cubic intermetallic MoMnFeGa in #216 / r²SCAN / volume per atom: 12.3 Å³/atom